First-principles data

Within rev-vdW-DF2, the splitting of CH₃* into CH₂* and H* on the (110) face of molybdenum already carrying 7.1 CH₃ per square nanometer (1.12 nm² of surface per periodic cell) is found to have a C-H distance in the transition state (breaking bond) of 1.58 Å, a magnitude of the transition state's imaginary frequency (rigid slab) of 1036 cm-1, a net Bader charge on the adsorbate in the transition state of -0.76 e and a zero-point correction to the forward barrier of -0.15 eV.
Within rev-vdW-DF2, the reaction Rh(C2H4)2(Cp)* → Rh(cyclo[CCHCHCHCH])(C2H4)2* + H* on Rh(211) precovered with 15.7 H per nm² (1.78 nm² of surface per periodic cell) is found to have a C-H distance in the transition state (breaking bond) of 1.58 Å, a magnitude of the transition state's imaginary frequency (rigid slab) of 798 cm-1, a net Bader charge on the adsorbate in the transition state of 0.23 e and a zero-point correction to the forward barrier of -0.18 eV.